DFT results

gas-phase ion-pair formation e⁻ + Ta(tBu)Cl4 → Ta(tBu)Cl3⁺ (rearranged) + Cl⁻ + e⁻ by ωB97M-V//ωB97X-D3(BJ) (remark: not checked against measurements) => thermochemical threshold energy at 0 K 6.58 eV
gas-phase reaction BMe2(nBu) → BMe2 + nBu by ωB97M(2)//PBE0-D3(BJ) (remark: not checked against measurements) => bond dissociation enthalpy at 298 K 425.6 kJ/mol
rocksalt MgO/BeO (111) superlattice, 5 and 1 cation planes in turn, stress-free, space group C2/m by DD-PBE0 on r2SCAN+rVV10 geometries (remark: not checked against measurements) => computed band gap 8.2 eV
w-AlN:Sc with Sc at 41.7% of cation sites, (0001) film at +3% biaxial strain, one quasi-random Al28Sc20N48 cell, uniform polarization reversal through the layered hexagonal structure by r2SCAN+rVV10 => spontaneous polarization (half the charge switched along c) 70.1 μC/cm², mean travel of the anions relative to the cations 0.644 Å, effective charge of an anion over its travel -3.20 e
uncovered (0001) face of ruthenium, C atom (in C6H7; bonded to H and 2 C, and to Ru of the surface; one of 4 alike) of reacted Pt(MeCp)Me3 (split into C2H6Pt (on Ru), C6H7 (on Ru) and CH3 (on Ru)), coverage 0.99 per nm² by PBEsol ΔSCF on r2SCAN+rVV10 geometries (remark: not checked against measurements; other products may be lower) => core-level C 1s binding-energy shift (relative to C bonded to H, 2 C and Pt in gaseous Pt(MeCp)Me3, 1.41, 1.43 and 2.33 Å from its heavy neighbours, after adding the adsorbate-free surface's work function) -1.01 eV
SiO2 (amorphous, dried, strained exposed Si, 1.4 free OH/nm²), reaction MoCl5 → MoCl4* + Cl* (opening one of the surface's Si-O bonds), 1.45 nm² cell, gas at 10 Pa by transition-state theory on rev-vdW-DF2//r2SCAN+rVV10 (remark: this method missed its lab check on sticking probabilities; an upper limit; no saddle was found; one patch of a glass that a learned potential made; the slab has a lower form) => log10 of the reaction probability per collision (250 °C) 0.0
H-passivated Si(001)-(2×1), reaction H* + H* → H2(g) (recombinative desorption) with one atom from each of two neighbouring top atoms that aren't dimerised (SiH-H and SiH-H), 2.36 nm² cell by r2SCAN+rVV10 => H-H distance at the transition state (a bond that the reaction forms) 0.88 Å, Si-H distance at the transition state (a bond that the reaction breaks, shorter of two) 1.78 Å, Si-H distance at the transition state (a bond that the reaction breaks, longer of two) 2.23 Å, lower bound on the transition state's imaginary frequency 1045 cm-1
isolated W⁰–Pt⁰ atom pair, lowest electronic state found, spin-unrestricted by scalar-relativistic r2SCAN => net number of unpaired spins (0.45 Å apart) 2, net number of unpaired spins (0.5 Å apart) 2, net number of unpaired spins (0.6 Å apart) 2, net number of unpaired spins (0.7 Å apart) 4, net number of unpaired spins (0.8 Å apart) 4, net number of unpaired spins (0.9 Å apart) 4
amorphous In-Ga-Zn oxide (In:Ga:Zn = 1:4:1), Ga atom (neighbours O at 1.85, 1.87, 1.88 and 1.95 Å; nearest metal Ga at 2.93 Å; 5.34 Å from the defect) at an O vacancy (charge +1; the missing O was bonded to 3 Ga; nearest metals Ga at 1.8 Å, Ga at 2.4 Å, Ga at 2.8 Å, Ga at 2.9 Å and Ga at 3.1 Å) by LAK on r2SCAN geometries (remark: not checked against measurements; a learned potential made the glass; the isotropic part lacks core polarization; this form is never the stable one in HSE06) => isotropic ⁶⁹Ga hyperfine coupling 52.4 MHz, principal ⁶⁹Ga hyperfine value (smallest in size) 50.5 MHz, principal ⁶⁹Ga hyperfine value (middle in size) 50.7 MHz, principal ⁶⁹Ga hyperfine value (largest in size) 56.0 MHz
[RuF6(H2O)]⁰(aq), pentagonal bipyramidal, triplet by B3LYP-D4/C-PCM with no outer waters => shortest bond length from Ru to F 1.855 Å, longest bond length from Ru to F 1.887 Å, bond length from Ru to water 2.112 Å
the gas-phase dissociative ionization e⁻ + GaMe2(acac) → GaMe2⁺ + acac + 2 e⁻, acac: acetylacetonato by ωB97M-V//ωB97X-D3(BJ) (remark: not checked against measurements) => thermochemical threshold energy at 0 K 10.55 eV
electron-impact ion-pair formation from gas-phase PtOBr giving PtO⁺ and Br⁻ by B2GP-PLYP-D3(BJ)//ωB97X-D3(BJ) (remark: not checked against measurements; a ground state's spin is unsure) => thermochemical threshold energy at 0 K 9.50 eV
the gas-phase dissociative ionization e⁻ + WF4(NH2) → WF3(NH2) + F⁺ + 2 e⁻ by ωB97M-V//ωB97X-D3(BJ) (remark: not checked against measurements) => thermochemical threshold energy at 0 K 22.68 eV
Cu2O (Pn-3m), interstitial Na by r2SCAN with HSE06 band edges (remark: a lower state may be missing; spin-orbit coupling matters here, and is left out; the carriers probably lie mostly on the host's atoms) => transition level above valence band (+1/0) 1.47 eV, transition level below conduction band (+1/0) 0.56 eV
β-Si3N4(0001) with 6.0 NH2 and 6.0 NH per nm², band of the N-H stretch of weakly hydrogen-bonded NH bonded to two Si (one mode per cell) at the reacting site before the step N-H* + Hf(NMe2)4 → N-Hf(NMe2)3* + HNMe2, 1.5 nm² cell by rev-vdW-DF2 (remark: such values missed their lab check in r2SCAN+rVV10) => harmonic wavenumber 3260 cm-1
•Si≡C_3 centre near the polar-face 4H-SiC/SiO2 interface, 0.8 Å into the 4H-SiC from interface 1, the Si face, (0001), of 4H-SiC against SiO2, total charge 0, reaction: Si• + NH3 → Si-NH2 + H by HISS (remark: one path at one site in one model; an end point may not be fully relaxed; more than one step, with one saddle converged; not checked against measurements) => reverse barrier 0.46 eV
RhSi (Pnma, No. 62), nitrogen hopping between interstitial positions, in the fastest direction, along [010], under 1 bar each of NH3 and H2, as if the solution stayed dilute and no compound formed by r2SCAN+rVV10 + harmonic transition-state theory on rescaled r2SCAN geometries and vibrations (remark: not checked against measurements) => log10 of the permeability in atoms/(m s) (100 °C) -24.8, log10 of the permeability in atoms/(m s) (400 °C) -3.4, log10 of the permeability in atoms/(m s) (800 °C) 6.8
gaseous NiF(acac), name: (acetylacetonato)fluoronickel by ωB97M-V//ωB97X-D3(BJ) (remark: a ground state's spin is unsure; spin-contaminated) => change in the cation's energy on relaxing from the neutral's geometry -0.38 eV
non-crystalline Al2SiO5, one H2 molecule by r2SCAN+rVV10 (remark: not checked against measurements; a learned potential made the glass; in some cells counted from a lower form of the glass) => solution energy at the lowest site (from the free gas, negative if bound, median over 5 cells) -0.07 eV, solution energy at the lowest site with zero-point energy (from the free gas, negative if bound, median over 5 cells) 0.03 eV
CHCHCHC/Rh(211) adsorption system by optB88-vdW//rev-vdW-DF2 (remark: the same calculation in rev-vdW-DF2 missed its lab check) => formation energy (against CH4(g) and H2(g)) 3.36 eV
amorphous Al2O3 on amorphous InGaZnO4, O atom (bonded to 1 H at 0.98 Å, 1 Ga at 1.91 Å and 1 Zn at 1.92 Å; bonded to the added H; 1.7 Å into the amorphous InGaZnO4 from the interface) at an O vacancy with added 2 H (charge +4; 1.8 Å into the amorphous InGaZnO4 from the interface) in a stack by HSE06 (remark: one small model of the interface; includes a wider rearrangement of the stack; atoms move off their sites; the passivant doesn't stay bonded at the defect; the defect has rebonded away from its first site) => intrinsic-atomic-orbital (IAO) charge of O (ground state) -0.85 e
NbAu2 (P6/mmm), (10-10) top surface, current in that plane and perpendicular to [0001], single crystal with fully diffuse surfaces by PBEsol + a Boltzmann size-effect model (remark: not checked against measurements; its bulk resistivity comes from a calculation that missed its lab check; the phonons aren't converged; the lattice has imaginary phonons at 295 K in one or more functionals) => thin-film resistivity at 295 K (5 nm thick) 46.9 μΩ cm, thin-film resistivity at 295 K (10 nm thick) 36.5 μΩ cm, thin-film resistivity at 295 K (20 nm thick) 30.5 μΩ cm
gas-phase electron-impact dissociative ionization e + MoOCl2 → MoCl2⁺ + O + 2e by PBE0-D3(BJ)//ωB97X-D3(BJ) (remark: not checked against measurements) => thermochemical threshold energy at 0 K 15.07 eV
gas-phase reaction Mo(NtBu)2(OiPr)2 → Mo(NtBu)2H(OiPr) + Me2CO by r2SCAN-D4//PBE0-D3(BJ) (remark: not checked against measurements; the saddle lies below the separated products) => activation enthalpy at 298 K (one step) 144.7 kJ/mol